DFT results

At the MACE-MPA-0 (machine-learned potential) level, In3CuLa4 (space group Pmm2, orthorhombic) shows a lowest Γ-point phonon frequency excluding acoustic modes (imaginary reported as negative) of 21.46 cm^-1.
At the PET-OMat-S (machine-learned potential) level, SrPbFeNbO6 (space group F-43m) (remark: not the ground state) shows a lowest Γ-point phonon frequency excluding acoustic modes (imaginary reported as negative) of -80.00 cm^-1.
At the PET-MAD-S 1.6 (machine-learned potential) level, Cs2NaCaF6 (space group Fm-3m) (at 6 GPa) shows a lowest Γ-point phonon frequency excluding acoustic modes (imaginary reported as negative) of 81.10 cm^-1.
At the GGA-PBEsol level, Rh2TaB4 (space group Immm, orthorhombic) (uniaxially strained by +1.5% along [001], zero transverse strain) shows a lowest Γ-point phonon frequency excluding acoustic modes (imaginary reported as negative) of 113.9 cm^-1.
At the GGA-PBEsol level, Au2BaO4 (space group I4_1/a, tetragonal) shows a lowest Γ-point phonon frequency excluding acoustic modes (imaginary reported as negative) of 85.60 cm^-1, a mean high-frequency relative permittivity of 6.314 and an orientationally averaged refractive index in the long-wavelength limit of 2.513.
According to HSE, TiAl2MgO6 (space group R3, rhombohedral) (-2.4% uniaxial strain parallel to [0001]) has a lowest Γ-point phonon frequency excluding acoustic modes (imaginary reported as negative) of 258.9 cm^-1.
At the r²SCAN level, Li2SiSSe2 (space group Cmc2_1, orthorhombic) (constrained to the Li2GeSSe2 lattice) shows a lowest Γ-point phonon frequency excluding acoustic modes (imaginary reported as negative) of 59.99 cm^-1.
At the MACE-MPA-0 (machine-learned potential) level, SrSiN2 (space group Cmce, orthorhombic) shows a lowest Γ-point phonon frequency excluding acoustic modes (imaginary reported as negative) of 84.08 cm^-1.
At the LDA level, InKO2 (space group P6_3/mmc, hexagonal) (+2% equibiaxial strain in (11-20)) shows a lowest Γ-point phonon frequency excluding acoustic modes (imaginary reported as negative) of 52.56 cm^-1.
At the PET-OMAD-S (machine-learned potential) level, CaGeSi (space group Imma, orthorhombic) shows a lowest Γ-point phonon frequency excluding acoustic modes (imaginary reported as negative) of 73.30 cm^-1.
According to r²SCAN, wurtzite CdO (space group P63mc) (+4.5% biaxial strain in the (10-10) plane, other dimensions held) has a lowest Γ-point phonon frequency excluding acoustic modes (imaginary reported as negative) of 63.21 cm^-1.
According to HSE, Li3Ga (space group Fm-3m) (-3.6% biaxial strain in the (110) plane) has a lowest Γ-point phonon frequency excluding acoustic modes (imaginary reported as negative) of 211.7 cm^-1.
According to r²SCAN, ZnIrBa2O6 (space group Fm-3m, cubic) (remark: not the ground state) has a lowest Γ-point phonon frequency excluding acoustic modes (imaginary reported as negative) of 120.7 cm^-1.
According to GGA-PBEsol, Ba2LaSbO6 (space group Fm-3m) (on the lattice of Ba2YSbO6) has a lowest Γ-point phonon frequency excluding acoustic modes (imaginary reported as negative) of -153.1 cm^-1, a mean high-frequency relative permittivity of 4.401, an orientationally averaged refractive index in the long-wavelength limit of 2.098 and a linear birefringence (e-ray index minus o-ray index) of 0.000.
At the r²SCAN level, AlPt2 (space group Cmc2_1, orthorhombic) shows a lowest Γ-point phonon frequency excluding acoustic modes (imaginary reported as negative) of 40.39 cm^-1.
At the GGA-PBEsol level, SnCu6W (space group P4/mmm, tetragonal) shows a lowest Γ-point phonon frequency excluding acoustic modes (imaginary reported as negative) of 10.93 cm^-1.
At the PET-OMat-S (machine-learned potential) level, ordered Mg0.25Hg0.25Zn0.5Se (space group R3m, rhombohedral) shows a lowest Γ-point phonon frequency excluding acoustic modes (imaginary reported as negative) of 26.52 cm^-1, a directionally averaged lattice thermal conductivity κL at 300 K of 1.871 W/m·K, a κph(300 K) perpendicular to the c axis of 2.533 W/m·K, a lattice contribution to the c-axis thermal conductivity at 300 K of 0.547 W/m·K and an isotropic average of the lattice thermal conductivity tensor at 300 K in the absence of isotopic disorder of 1.921 W/m·K.
At the PET-MAD-S 1.6 (machine-learned potential) level, TaNbN2 (space group Pmm2) shows a lowest Γ-point phonon frequency excluding acoustic modes (imaginary reported as negative) of 114.4 cm^-1.
According to HISS, In4NiIr (space group P4/mmm, tetragonal) (constrained to the IrNiSn4 lattice) has a lowest Γ-point phonon frequency excluding acoustic modes (imaginary reported as negative) of 88.19 cm^-1.
According to GGA-PBEsol, Sn4Cu (space group Ccce, orthorhombic) (uniaxially strained by +2% along [010], zero transverse strain) has a lowest Γ-point phonon frequency excluding acoustic modes (imaginary reported as negative) of 35.44 cm^-1.
According to r²SCAN, In2AlGaNAs3 (space group Pmm2, orthorhombic) has a lowest Γ-point phonon frequency excluding acoustic modes (imaginary reported as negative) of -47.82 cm^-1.
At the PET-OMAD-S+D3(BJ) (machine-learned potential) level, Sn3SeS5 (space group R3) shows a lowest Γ-point phonon frequency excluding acoustic modes (imaginary reported as negative) of 68.87 cm^-1.
According to HSE, AuK5O2Te (space group P4/mmm, tetragonal) has a lowest Γ-point phonon frequency excluding acoustic modes (imaginary reported as negative) of 60.41 cm^-1.
According to r²SCAN, ruthenia (space group P4_2/mnm, tetragonal) (-1.5% equibiaxial strain in (001)) has a lowest Γ-point phonon frequency excluding acoustic modes (imaginary reported as negative) of 173.9 cm^-1.
According to GGA-PBEsol, Li7O2I3 (space group I4/mmm, tetragonal) (constrained to the Li7O2Br3 lattice) has a lowest Γ-point phonon frequency excluding acoustic modes (imaginary reported as negative) of 76.34 cm^-1.
According to GGA-PBEsol, ordered Ba0.5Sr0.5Te (space group P4/mmm, tetragonal) (at 1 GPa) has a lowest Γ-point phonon frequency excluding acoustic modes (imaginary reported as negative) of 42.28 cm^-1, a mean high-frequency relative permittivity of 6.410, a directionally averaged lattice thermal conductivity κL at 300 K of 6.934 W/m·K, a κph(300 K) perpendicular to the c axis of 7.261 W/m·K, a lattice contribution to the c-axis thermal conductivity at 300 K of 6.280 W/m·K and an isotropic average of the lattice thermal conductivity tensor at 300 K in the absence of isotopic disorder of 7.080 W/m·K.
At the LDA level, magnesium dicarbide (space group P4_2/mnm, tetragonal) shows a lowest Γ-point phonon frequency excluding acoustic modes (imaginary reported as negative) of -111.1 cm^-1, a mean high-frequency relative permittivity of 4.348, an orientationally averaged refractive index in the long-wavelength limit of 2.085 and a linear birefringence (e-ray index minus o-ray index) of -0.168.
At the r²SCAN level, MoCaN2 (space group P6_3/mmc, hexagonal) shows a lowest Γ-point phonon frequency excluding acoustic modes (imaginary reported as negative) of 117.8 cm^-1, a directionally averaged lattice thermal conductivity κL at 300 K of 50.27 W/m·K, a κph(300 K) perpendicular to the c axis of 59.92 W/m·K, a lattice contribution to the c-axis thermal conductivity at 300 K of 30.99 W/m·K and an isotropic average of the lattice thermal conductivity tensor at 300 K in the absence of isotopic disorder of 60.19 W/m·K.
According to GGA-PBEsol, ordered Cd0.5Hg0.5S (space group I-42d, tetragonal) has a lowest Γ-point phonon frequency excluding acoustic modes (imaginary reported as negative) of 30.71 cm^-1 and a lattice contribution to the c-axis thermal conductivity at 300 K of 1.706 W/m·K.
According to PET-MAD-S 1.6+D3(BJ) (machine-learned potential), PbMg2SiSb4 (space group I-4, tetragonal) has a lowest Γ-point phonon frequency excluding acoustic modes (imaginary reported as negative) of 41.58 cm^-1.
According to MACE-MPA-0+D3(BJ) (machine-learned potential), TiLa2SrO6 (space group C2/m, monoclinic) has a lowest Γ-point phonon frequency excluding acoustic modes (imaginary reported as negative) of -63.06 cm^-1.
At the r²SCAN level, In2Al2SbAs3 (space group P-4m2) shows a lowest Γ-point phonon frequency excluding acoustic modes (imaginary reported as negative) of 39.71 cm^-1.